First-principles data

With HISS, we obtain for the Y4Ag3Zn (110) surface [No. 123] (10.1 Å thick film) a vacuum work function of 3.43 eV. With MS-PBEl, we obtain for a (101)-oriented film of PtGaSi (around 10 Å in thickness, indices relative to the ordered structure's axes, outermost Ga exchanged for Sn) a vacuum work function of 4.37 eV. Calculations on the Mg2ZrRh (110) surface [No. 99] (9.2 Å thick film) with HSE06 yield a vacuum work function of 3.83 eV. Calculations on the TaCo6Ge6 (10-11) surface [No. 191] (7.5 Å thick film) with HSE06 yield a vacuum work function of 4.95 eV. Calculations on a (001)-oriented film of Zr3Sn (approximately 10 Å thick, with Pb on the outermost Sn sites) with PBEsol yield a vacuum work function of 4.14 eV. With r²SCAN, we obtain for a (100)-oriented film of LaSnO (around 10 Å in thickness, indices relative to the ordered structure's axes, outermost La exchanged for Gd) (remark: doubtful) a vacuum work function of 3.25 eV. With LDA, we obtain for the TiPt7 (100) surface [No. 139] (9.7 Å thick film) a vacuum work function of 5.50 eV. With PBEsol, we obtain for the Ti4Ru5Al (101) surface [No. 123] (8.9 Å thick film) a vacuum work function of 3.71 eV. Calculations on a (100)-oriented film of ZrCoBC (around 10 Å in thickness, indices relative to the ordered structure's axes, outermost Co exchanged for Fe) with r²SCAN yield a vacuum work function of 4.12 eV. Calculations on the Ta3WMo (001) surface [No. 12] (11.1 Å thick film) with r²SCAN yield a vacuum work function of 4.07 eV. Calculations on the La2YO3 (10-10) surface [No. 164] (12.1 Å thick film) with r²SCAN yield a vacuum work function of 2.98 eV. With LDA, we obtain for the Ag2CuInS4 (100) surface [No. 82] (11.2 Å thick film) a vacuum work function of 5.50 eV. With HSE06, we obtain for the Mg4Au5Al (110) surface [No. 123] (9.2 Å thick film) a vacuum work function of 4.26 eV. With r²SCAN, we obtain for the Ru2AgCu3 (010) surface [No. 38] (7.5 Å thick film) a vacuum work function of 4.52 eV. Calculations on a (100)-oriented film of MgLaY (approximately 8 Å thick, with In on the outermost Mg sites) with PBEsol yield a vacuum work function of 3.37 eV. Calculations on the Ta3Mo (001) surface [No. 11] (11.0 Å thick film) with r²SCAN yield a vacuum work function of 3.95 eV.